First-principles data

According to mTASK, a neutral potassium vacancy (V_K) in NaKS (P4/nmm) (24-atom simulation cell) has a net μ_spin per cell of 1 Bohr magnetons and a largest single-site spin moment (m_max) of 0.095 Bohr magnetons.
At the rVV10 level, an antimony substitutional on sulfur (Sb_S) (site 1 of 3) in orpiment (arsenic trisulfide) (P2₁/c) (on 1 of 24 sublattice sites) shows a net μ_spin per cell of 1 Bohr magnetons and a largest single-site spin moment (m_max) of 0.308 Bohr magnetons.
At the N12 level, a neutral boron vacancy (V_B) in GaCoB₂O₆ (R3̄) (40-atom simulation cell) (remark: doubtful: the moment doesn't fit the electron count, so bands are partly filled on this k-mesh) shows a net μ_spin per cell of 6.346 Bohr magnetons and a largest single-site spin moment (m_max) of 2.444 Bohr magnetons.
According to DFT (PBEsol), a neutral Na-on-Ba antisite in NaBa3SbO6 (R-3c) (44-atom cell) has a net μ_spin per cell of 0.948 Bohr magnetons and a largest single-site spin moment (m_max) of 0.057 Bohr magnetons.
According to r2SCAN+D3(BJ), neutral antisite titanium on the aluminum sublattice (Ti_Al) (site 2 of 2) in TiAl₄GeO₁₀ (Amm2) (48-atom simulation cell) has a net μ_spin per cell of 1 Bohr magnetons and a largest single-site spin moment (m_max) of 0.459 Bohr magnetons.
At the PBEsol+U level, a titanium substitutional on antimony (Ti_Sb) in RhSbO₄ (P2₁/c) (x_Ti = 25%) (remark: doubtful) shows a net μ_spin per cell of 0.170 Bohr magnetons and a largest single-site spin moment (m_max) of 0.062 Bohr magnetons.
At the DFT (PBEsol) level, a lithium substitutional on platinum (Li_Pt) in half-Heusler PtTiGe (F4̄3m) (on 1 of 8 sublattice sites) (remark: doubtful: the moment doesn't fit the electron count, so bands are partly filled on this k-mesh) shows a net μ_spin per cell of 0.538 Bohr magnetons and a largest single-site spin moment (m_max) of 0.057 Bohr magnetons.
At the PBEsol+U level, a neutral selenium vacancy (V_Se) in NpOSe (P4/nmm) (24-atom simulation cell) shows a net μ_spin per cell of 26 Bohr magnetons and a largest single-site spin moment (m_max) of 3.391 Bohr magnetons.
According to LDA+SOC, a silver substitutional on germanium (Ag_Ge) in pyrite-type GeN₂ (Pa3̄) (on 1 of 16 sublattice sites) has a net μ_spin per cell of 0.998 Bohr magnetons, a largest single-site spin moment (m_max) of 0.273 Bohr magnetons and a maximum absolute site-resolved orbital moment m_orb of 0.021 Bohr magnetons.
According to DFT (r2SCAN), a gadolinium substitutional on titanium (Gd_Ti) in anatase (titanium dioxide) (on 1 of 10 sublattice sites) has a net μ_spin per cell of 6 Bohr magnetons and a largest single-site spin moment (m_max) of 6.724 Bohr magnetons.
At the DFT (LDA) level, Hf substituting for Sn in Sn2TiO4 (P42/mbc) (1 in 8) (remark: doubtful: the moment doesn't fit the electron count, so bands are partly filled on this k-mesh) shows a net μ_spin per cell of 0.537 Bohr magnetons and a largest single-site spin moment (m_max) of 0.126 Bohr magnetons.
According to DFT (r2SCAN), a neutral gallium vacancy (V_Ga) (site 2 of 3) in AlGa₃NAs₃ (Pm) (32-atom simulation cell) (remark: doubtful: the moment doesn't fit the electron count, so bands are partly filled on this k-mesh) has a net μ_spin per cell of 0.777 Bohr magnetons and a largest single-site spin moment (m_max) of 0.132 Bohr magnetons.
According to DFT (PBEsol), a molybdenum substitutional on yttrium (Mo_Y) in M-yttrium tantalate (on 1 of 8 sublattice sites) has a net μ_spin per cell of 3 Bohr magnetons and a largest single-site spin moment (m_max) of 1.760 Bohr magnetons.
At the DFT (PBEsol) level, Au substituting for Mg in MgBi2O6 (P42/mnm) (1 in 4) (remark: doubtful) shows a net μ_spin per cell of 0.408 Bohr magnetons and a largest single-site spin moment (m_max) of 0.144 Bohr magnetons.
According to r2SCAN+D3(BJ), a phosphorus substitutional on oxygen (P_O) (2-fold site) in Al₅N₃O₃ (Pmm2) (on 1 of 12 sublattice sites) has a net μ_spin per cell of 1 Bohr magnetons and a largest single-site spin moment (m_max) of 0.427 Bohr magnetons.
At the DFT (PBEsol) level, the neutral phosphorus self-interstitial (Pᵢ) in V₂MgP₂O₁₀ (C2/m) (30-atom simulation cell) shows a net μ_spin per cell of 7 Bohr magnetons.